Calculations on intermetallic TiTaMo3 in No. 42 with DFT-PBEsol yield a lowest q = 0 optical phonon frequency ν_opt (minus sign if imaginary) of 79.03 cm-1.
Calculations on intermetallic Co3PtPd in No. 160 with DFT (r2SCAN) yield a lowest q = 0 optical phonon frequency ν_opt (minus sign if imaginary) of 58.16 cm-1.
Calculations on CdZn2Te3 in Imm2 with bond-order (force field) yield a lowest q = 0 optical phonon frequency ν_opt (minus sign if imaginary) of 72.97 cm-1.
Calculations on intermetallic FePt2Ni6 in No. 12 with DFT-PBEsol yield a lowest q = 0 optical phonon frequency ν_opt (minus sign if imaginary) of 103.2 cm-1.